crystal  space group  method  line resistivity at 8 nm linewidth and 300 K (square cross-section, spin-orbit effects included) [μΩ·cm]
La3Bi2Te  #71  PBEsol  46.0